Simulation summary

crystal  space group  theory  remark  calculated band gap [eV]
Mn2Cr3GaS8  R-3m  DFT (r2SCAN)  not the ground state  0.4